DFT results

Q: What does r2SCAN+rVV10 give for Ca6RhPt [Amm2, orthorhombic]?
A: The interband contribution to ε2 at 3 eV is 5.0 and the interband contribution to ε2 at 5 eV is 3.0.

Q: What does r²SCAN give for ScIr7 [Fm-3m]?
A: The interband contribution to ε2 at 0.5 eV is 140, the interband contribution to ε2 at 0.75 eV is 113, the interband contribution to ε2 at 1 eV is 55, the interband contribution to ε2 at 1.25 eV is 46, the interband contribution to ε2 at 1.5 eV is 38 and the interband contribution to ε2 at 2 eV is 31.

Q: What does r²SCAN give for Au3Sn2 [Fdd2]?
A: The interband contribution to ε2 at 0.5 eV is 173, the interband contribution to ε2 at 0.75 eV is 112, the interband contribution to ε2 at 1 eV is 77, the interband contribution to ε2 at 1.25 eV is 49, the interband contribution to ε2 at 1.5 eV is 35 and the interband contribution to ε2 at 2 eV is 24.

Task: estimate the r²SCAN result for La2ScPt7P3 [I-4m2, tetragonal].
Answer: interband contribution to ε2 at 0.5 eV 24, interband contribution to ε2 at 0.75 eV 17, interband contribution to ε2 at 1 eV 25, interband contribution to ε2 at 1.25 eV 24, interband contribution to ε2 at 1.5 eV 24 and interband contribution to ε2 at 2 eV 21

Task: estimate the r²SCAN result for TaGe2 [I4/mmm].
Answer: interband contribution to ε2 at 0.5 eV 10, interband contribution to ε2 at 0.75 eV 15, interband contribution to ε2 at 1 eV 18, interband contribution to ε2 at 1.25 eV 27, interband contribution to ε2 at 1.5 eV 33 and interband contribution to ε2 at 2 eV 24

Task: estimate the r²SCAN result for La2Pd2SbAs [P-6m2, hexagonal].
Answer: interband contribution to ε2 at 0.5 eV 1.6, interband contribution to ε2 at 0.75 eV 1.9, interband contribution to ε2 at 1 eV 2.6, interband contribution to ε2 at 1.25 eV 12, interband contribution to ε2 at 1.5 eV 29 and interband contribution to ε2 at 2 eV 18

Task: estimate the r²SCAN result for La6N3SeS2 [C2/m].
Answer: interband contribution to ε2 at 0.5 eV 4.8, interband contribution to ε2 at 0.75 eV 22, interband contribution to ε2 at 1 eV 11, interband contribution to ε2 at 1.25 eV 5.0, interband contribution to ε2 at 1.5 eV 2.5 and interband contribution to ε2 at 2 eV 1.0

Q: What does r²SCAN give for Hf3Ir7Si4 [C2/m, monoclinic]?
A: The interband contribution to ε2 at 3 eV is 17 and the interband contribution to ε2 at 5 eV is 9.9.

Task: estimate the r²SCAN result for Ca3Mg2Ag4 [C2/m, monoclinic].
Answer: interband contribution to ε2 at 3 eV 2.2 and interband contribution to ε2 at 5 eV 3.5

Task: estimate the r²SCAN result for Pd5Pt2Cu5 [C2/m, monoclinic].
Answer: interband contribution to ε2 at 0.5 eV 80, interband contribution to ε2 at 0.75 eV 56, interband contribution to ε2 at 1 eV 45, interband contribution to ε2 at 1.25 eV 39, interband contribution to ε2 at 1.5 eV 29 and interband contribution to ε2 at 2 eV 19

Q: What does r²SCAN give for CaAg10Zn2 [Fmmm, orthorhombic]?
A: The interband contribution to ε2 at 0.5 eV is 112, the interband contribution to ε2 at 0.75 eV is 62, the interband contribution to ε2 at 1 eV is 39, the interband contribution to ε2 at 1.25 eV is 24, the interband contribution to ε2 at 1.5 eV is 14 and the interband contribution to ε2 at 2 eV is 6.3.

Q: What does r2SCAN+rVV10 give for BaIn6Bi4 [P-6m2, hexagonal]?
A: The interband contribution to ε2 at 0.5 eV is 87, the interband contribution to ε2 at 0.75 eV is 56, the interband contribution to ε2 at 1 eV is 51, the interband contribution to ε2 at 1.25 eV is 41, the interband contribution to ε2 at 1.5 eV is 37 and the interband contribution to ε2 at 2 eV is 35.

Q: What does r²SCAN give for HfTi3CN3 [Pm-3m]?
A: The interband contribution to ε2 at 0.5 eV is 56, the interband contribution to ε2 at 0.75 eV is 14, the interband contribution to ε2 at 1 eV is 7.6, the interband contribution to ε2 at 1.25 eV is 5.3, the interband contribution to ε2 at 1.5 eV is 4.5 and the interband contribution to ε2 at 2 eV is 4.3.

Task: estimate the r²SCAN result for W5RuIr4 [P4/mmm, tetragonal].
Answer: interband contribution to ε2 at 3 eV 23 and interband contribution to ε2 at 5 eV 15

Task: estimate the r²SCAN result for BaNi4As2 [Cmmm, orthorhombic].
Answer: interband contribution to ε2 at 3 eV 7.5 and interband contribution to ε2 at 5 eV 6.6

Q: What does r²SCAN give for Mo2Co [I4/mcm]?
A: The interband contribution to ε2 at 0.5 eV is 84, the interband contribution to ε2 at 0.75 eV is 58, the interband contribution to ε2 at 1 eV is 50, the interband contribution to ε2 at 1.25 eV is 46, the interband contribution to ε2 at 1.5 eV is 44 and the interband contribution to ε2 at 2 eV is 36.

Task: estimate the r²SCAN result for La4CoInTe [Cmcm].
Answer: interband contribution to ε2 at 0.5 eV 48, interband contribution to ε2 at 0.75 eV 34, interband contribution to ε2 at 1 eV 27, interband contribution to ε2 at 1.25 eV 23, interband contribution to ε2 at 1.5 eV 20 and interband contribution to ε2 at 2 eV 13

Task: estimate the r²SCAN result for La3Ga8Al3 [Immm].
Answer: interband contribution to ε2 at 3 eV 18 and interband contribution to ε2 at 5 eV 6.5

Q: What does r²SCAN give for niobium digermanide [I4/mmm, tetragonal]?
A: The interband contribution to ε2 at 0.5 eV is 13, the interband contribution to ε2 at 0.75 eV is 20, the interband contribution to ε2 at 1 eV is 23, the interband contribution to ε2 at 1.25 eV is 33, the interband contribution to ε2 at 1.5 eV is 34 and the interband contribution to ε2 at 2 eV is 23.

Task: estimate the r²SCAN result for ScZr6Zn [Amm2, orthorhombic].
Answer: interband contribution to ε2 at 0.5 eV 102, interband contribution to ε2 at 0.75 eV 71, interband contribution to ε2 at 1 eV 53, interband contribution to ε2 at 1.25 eV 38, interband contribution to ε2 at 1.5 eV 30 and interband contribution to ε2 at 2 eV 25

Task: estimate the r²SCAN result for PdAuO2 [P63/mmc, hexagonal].
Answer: interband contribution to ε2 at 0.5 eV 18, interband contribution to ε2 at 0.75 eV 26, interband contribution to ε2 at 1 eV 20, interband contribution to ε2 at 1.25 eV 12, interband contribution to ε2 at 1.5 eV 7.9 and interband contribution to ε2 at 2 eV 5.4

Q: What does r²SCAN give for Ba3Pd4As4 [C2/m, monoclinic]?
A: The interband contribution to ε2 at 0.5 eV is 35, the interband contribution to ε2 at 0.75 eV is 26, the interband contribution to ε2 at 1 eV is 17, the interband contribution to ε2 at 1.25 eV is 14, the interband contribution to ε2 at 1.5 eV is 12 and the interband contribution to ε2 at 2 eV is 7.5.

Q: What does r²SCAN give for Ru3IrGa4 [Pmmm, orthorhombic]?
A: The interband contribution to ε2 at 0.5 eV is 40, the interband contribution to ε2 at 0.75 eV is 13, the interband contribution to ε2 at 1 eV is 6.7, the interband contribution to ε2 at 1.25 eV is 4.6, the interband contribution to ε2 at 1.5 eV is 4.0 and the interband contribution to ε2 at 2 eV is 6.5.

Q: What does r²SCAN give for Mg4NbPd5 [P4/mmm, tetragonal]?
A: The interband contribution to ε2 at 0.5 eV is 86, the interband contribution to ε2 at 0.75 eV is 56, the interband contribution to ε2 at 1 eV is 40, the interband contribution to ε2 at 1.25 eV is 24, the interband contribution to ε2 at 1.5 eV is 17 and the interband contribution to ε2 at 2 eV is 16.

Q: What does r²SCAN give for RhAs [Pnma]?
A: The interband contribution to ε2 at 0.5 eV is 43, the interband contribution to ε2 at 0.75 eV is 36, the interband contribution to ε2 at 1 eV is 25, the interband contribution to ε2 at 1.25 eV is 18, the interband contribution to ε2 at 1.5 eV is 18 and the interband contribution to ε2 at 2 eV is 23.

Task: estimate the r²SCAN result for Y2CoIr [Fm-3m, cubic].
Answer: interband contribution to ε2 at 0.5 eV 32, interband contribution to ε2 at 0.75 eV 31, interband contribution to ε2 at 1 eV 28, interband contribution to ε2 at 1.25 eV 21, interband contribution to ε2 at 1.5 eV 18 and interband contribution to ε2 at 2 eV 23

Q: What does r²SCAN give for YNi4Al [Cmmm, orthorhombic]?
A: The interband contribution to ε2 at 0.5 eV is 84, the interband contribution to ε2 at 0.75 eV is 58, the interband contribution to ε2 at 1 eV is 42, the interband contribution to ε2 at 1.25 eV is 31, the interband contribution to ε2 at 1.5 eV is 24 and the interband contribution to ε2 at 2 eV is 18.

Q: What does r²SCAN give for Ca2Pt3AuGe4 [P-4m2, tetragonal]?
A: The interband contribution to ε2 at 3 eV is 6.9 and the interband contribution to ε2 at 5 eV is 6.8.

Task: estimate the r²SCAN result for SrRhIrAs2 [I-4m2, tetragonal].
Answer: interband contribution to ε2 at 3 eV 11 and interband contribution to ε2 at 5 eV 6.5

Q: What does r²SCAN give for TaSiAs [P4/nmm, tetragonal]?
A: The interband contribution to ε2 at 0.5 eV is 22, the interband contribution to ε2 at 0.75 eV is 20, the interband contribution to ε2 at 1 eV is 16, the interband contribution to ε2 at 1.25 eV is 16, the interband contribution to ε2 at 1.5 eV is 14 and the interband contribution to ε2 at 2 eV is 17.

Task: estimate the r2SCAN+rVV10 result for TaSbS4 [P2/m, monoclinic].
Answer: interband contribution to ε2 at 0.5 eV 7.4, interband contribution to ε2 at 0.75 eV 7.3, interband contribution to ε2 at 1 eV 8.6, interband contribution to ε2 at 1.25 eV 12, interband contribution to ε2 at 1.5 eV 22 and interband contribution to ε2 at 2 eV 6.0

Q: What does r²SCAN give for Ba3Nb2O5S2 [I4/mmm, tetragonal]?
A: The interband contribution to ε2 at 3 eV is 1.4 and the interband contribution to ε2 at 5 eV is 3.2.